First-principles data

Formula  Space group  Functional  Remark  E − E(P4/mmm order, 50% unlike pairs) [meV per atom]
Rh3Ni3Ru2Al8  P4mm  DFT-HSE06  doubtful: it includes the strain energy of another functional's geometry  -7.144